{"formula": "GaAlSc6O2", "sg": "Fmmm", "xc": "r2SCAN+SOC", "electronic density of states near the Fermi level (within about 0.2 eV) [states/eV per atom]": 0.527}
{"formula": "PdCuSb4", "sg": "P4/mmm", "xc": "DFT-HSE06", "electronic density of states near the Fermi level (within about 0.2 eV) [states/eV per atom]": 0.346}
{"formula": "TiC", "sg": "P6_3/mmc", "case": "at 2 GPa", "xc": "SCAN", "electronic density of states near the Fermi level (within about 0.2 eV) [states/eV per atom]": 0.238, "average Fermi velocity [10⁵ m/s]": 4.477}
{"formula": "Ru4Ag3", "sg": "R-3m", "case": "ε_biax = +1% in the (0001) plane", "xc": "DFT-PBEsol", "electronic density of states near the Fermi level (within about 0.2 eV) [states/eV per atom]": 0.986, "total energy per atom referenced to zero strain [meV/atom]": 4.049, "average in-plane stress (tensile positive) [GPa]": 4.533}
{"formula": "WCu", "sg": "Pmma", "case": "on the lattice of WIr", "xc": "vdW-DF3-opt1", "electronic density of states near the Fermi level (within about 0.2 eV) [states/eV per atom]": 0.664, "average Fermi velocity [10⁵ m/s]": 4.415}
{"formula": "NbS2", "sg": "R-3m", "case": "-1% uniaxial strain along [11-20]", "xc": "HISS", "electronic density of states near the Fermi level (within about 0.2 eV) [states/eV per atom]": 0.490, "average Fermi velocity [10⁵ m/s]": 5.421}
{"formula": "Zr2Si3C2Ge3", "sg": "R3m", "xc": "DFT-PBEsol", "electronic density of states near the Fermi level (within about 0.2 eV) [states/eV per atom]": 0.558}
{"formula": "Cu3AgSr4", "sg": "Pmm2", "case": "+0.5% uniaxial strain parallel to [100]", "xc": "BEEF-vdW", "electronic density of states near the Fermi level (within about 0.2 eV) [states/eV per atom]": 0.572}
{"formula": "TiMn2S4", "sg": "Cm", "case": "ε_biax = +1.6% in the (001) plane", "xc": "DFT-PBEsol", "electronic density of states near the Fermi level (within about 0.2 eV) [states/eV per atom]": 0.766, "DOS spin polarization near E_F [%]": -26.59, "maximum local spin moment [μ_B]": 2.416, "total energy per atom referenced to zero strain [meV/atom]": 3.157, "average in-plane stress (tensile positive) [GPa]": 1.321}
{"formula": "CrW2CN2", "sg": "I4/mmm", "xc": "optB88-vdW", "electronic density of states near the Fermi level (within about 0.2 eV) [states/eV per atom]": 0.621}
{"formula": "Ca2Ir3As4", "sg": "P4mm", "xc": "DFT (LDA)", "electronic density of states near the Fermi level (within about 0.2 eV) [states/eV per atom]": 0.387}
{"formula": "VSTe", "sg": "R-3m", "xc": "r2SCAN+rVV10", "electronic density of states near the Fermi level (within about 0.2 eV) [states/eV per atom]": 0.581, "DOS spin polarization near E_F [%]": 74.84, "maximum local spin moment [μ_B]": 1.466}
{"formula": "A15 PtV3", "sg": "Pm-3n", "case": "at 6 GPa", "xc": "revTPSS", "electronic density of states near the Fermi level (within about 0.2 eV) [states/eV per atom]": 1.401}
{"formula": "MgMnNb6", "sg": "Pm-3", "xc": "OFR2", "remark": "doubtful", "electronic density of states near the Fermi level (within about 0.2 eV) [states/eV per atom]": 0.744}
{"formula": "Co2CaO3", "sg": "Cmmm", "xc": "BEEF-vdW", "electronic density of states near the Fermi level (within about 0.2 eV) [states/eV per atom]": 1.000, "DOS spin polarization near E_F [%]": -72.60, "maximum local spin moment [μ_B]": 1.523}
{"formula": "Ru3FeSc2C2P2", "sg": "Cm", "case": "ε_biax = +1.6% in the (100) plane", "xc": "DFT-r2SCAN", "electronic density of states near the Fermi level (within about 0.2 eV) [states/eV per atom]": 0.375, "total energy per atom referenced to zero strain [meV/atom]": 5.571, "average in-plane stress (tensile positive) [GPa]": 4.302}
{"formula": "Pt4SiGe3", "sg": "Pmm2", "case": "lattice parameters set to Sn4SiGe3 values", "xc": "vdW-DF-cx", "electronic density of states near the Fermi level (within about 0.2 eV) [states/eV per atom]": 1.108}
{"formula": "Ni3PtCo4", "sg": "C2/m", "xc": "DFT (LDA)", "electronic density of states near the Fermi level (within about 0.2 eV) [states/eV per atom]": 1.214, "DOS spin polarization near E_F [%]": -67.85, "maximum local spin moment [μ_B]": 1.667}
{"formula": "GaCoNb", "sg": "P-62m", "case": "lattice parameters set to NbCoSn values", "xc": "OFR2", "electronic density of states near the Fermi level (within about 0.2 eV) [states/eV per atom]": 0.851}
{"formula": "GaCo3", "sg": "Pm-3m", "case": "(001) biaxial strain, ε_∥ = +2%, ε_⊥ = 0", "xc": "DFT-PBEsol", "electronic density of states near the Fermi level (within about 0.2 eV) [states/eV per atom]": 1.663, "average Fermi velocity [10⁵ m/s]": 1.419, "DOS spin polarization near E_F [%]": -87.13, "maximum local spin moment [μ_B]": 1.409, "magnetocrystalline anisotropy K per atom (K > 0 for an easy axis) [meV/atom]": -0.003, "volumetric magnetocrystalline anisotropy K_mc (positive for easy axis, negative for easy plane) [MJ/m³]": -0.045}
{"formula": "eta-Sn4Au", "sg": "Ccce", "case": "sheared by +5.4% between the [001] and [100] axes", "xc": "DFT-r2SCAN", "electronic density of states near the Fermi level (within about 0.2 eV) [states/eV per atom]": 0.412, "total energy per atom referenced to zero strain [meV/atom]": 6.795, "stress in shear [GPa]": 1.589}
{"formula": "CoRb2F6", "sg": "Fm-3m", "xc": "DFT-PBEsol", "electronic density of states near the Fermi level (within about 0.2 eV) [states/eV per atom]": 0.896, "DOS spin polarization near E_F [%]": -100, "maximum local spin moment [μ_B]": 0.801}
{"formula": "Ta7Co", "sg": "Pm-3", "case": "+1.5% biaxial strain in the (001) plane, other dimensions held", "xc": "DFT-PBEsol", "electronic density of states near the Fermi level (within about 0.2 eV) [states/eV per atom]": 1.018, "total energy per atom referenced to zero strain [meV/atom]": 11.05, "average in-plane stress (tensile positive) [GPa]": 6.875}
{"formula": "Sc2S", "sg": "P6_3mc", "case": "at 2 GPa", "xc": "LAK", "electronic density of states near the Fermi level (within about 0.2 eV) [states/eV per atom]": 0.877}
{"formula": "Pt2FeNi", "sg": "Imm2", "xc": "DFT-HSE06", "electronic density of states near the Fermi level (within about 0.2 eV) [states/eV per atom]": 0.306, "DOS spin polarization near E_F [%]": -17.89, "maximum local spin moment [μ_B]": 3.538}
{"formula": "GaIr2Ti", "sg": "I4/mmm", "case": "-3% uniaxial strain parallel to [001]", "xc": "DFT (LDA)", "electronic density of states near the Fermi level (within about 0.2 eV) [states/eV per atom]": 0.261, "average Fermi velocity [10⁵ m/s]": 6.576}
{"formula": "Au", "sg": "R-3m", "xc": "DFT-PBEsol", "electronic density of states near the Fermi level (within about 0.2 eV) [states/eV per atom]": 0.288, "average Fermi velocity [10⁵ m/s]": 12.71}
{"formula": "GaAlHf6N2", "sg": "Amm2", "xc": "DFT-PBEsol", "electronic density of states near the Fermi level (within about 0.2 eV) [states/eV per atom]": 0.470}
{"formula": "LiSc2Mg2", "sg": "I4/mmm", "case": "lattice parameters set to Mg2Sc2Cu values", "xc": "DFT (LDA)", "electronic density of states near the Fermi level (within about 0.2 eV) [states/eV per atom]": 1.119}
{"formula": "BiGaTe3", "sg": "R3m", "case": "on the lattice of BiSbTe3", "xc": "MS-PBEl", "remark": "doubtful: it relaxed to a cell whose proportions differ from the given one's by over 8%", "electronic density of states near the Fermi level (within about 0.2 eV) [states/eV per atom]": 0.637}
{"formula": "AuAg2SbTe4", "sg": "I-42m", "xc": "DFT-r2SCAN", "electronic density of states near the Fermi level (within about 0.2 eV) [states/eV per atom]": 0.273}
{"formula": "Hf4Ru5Zn", "sg": "P4/mmm", "xc": "TASK", "electronic density of states near the Fermi level (within about 0.2 eV) [states/eV per atom]": 0.301}